| Formula | Symmetry | Case | Theory | Remark | Highest spin magnetic moment among all atomic sites [Bohr magnetons] |
|---|---|---|---|---|---|
| CoRuScZr | #99 | (110)-oriented surface, t_film = 4.5 Å | DFT (r2SCAN) | doubtful | 0.855 |
| Fe2GeO5 | Cmcm | (001) surface, 9.4 Å film | HSE12 | - | 4.158 |
| F6MnPt | #148 | (10-10)-oriented surface, t_film = 7.6 Å | hybrid DFT (HSE06) | not the ground state | 3.649 |
| CoGaMn2 | #216 | - | DFT (r2SCAN) | - | 3.676 |
| KPrTe2 | R-3m | (11-20) surface, 4.6 Å film | DFT (PBEsol) | - | 2.061 |
| Ca3FeN3 | Cmcm | (110) surface, 12.8 Å film | hybrid DFT (HSE06) | - | 2.771 |
| Mg7NiO8 | #123 | - | EV93 | - | 1.627 |
| KS2Sm | #166 | (11-20)-oriented surface, t_film = 6.2 Å | hybrid DFT (HSE06) | - | 5.038 |
| scheelite-type praseodymium(III) arsenate | - | - | hybrid DFT (HSE06) | - | 1.889 |
| F6FeY | - | two-dimensional (2D) nanosheet | DFT (PBEsol) | - | 4.049 |
| dysprosium orthovanadate | #141 | (110)-oriented surface, t_film = 7.6 Å | DFT (PBEsol) | - | 4.909 |
| BaO6RhTa | #149 | (11-20)-oriented surface, t_film = 10.5 Å | DFT (PBEsol) | - | 0.513 |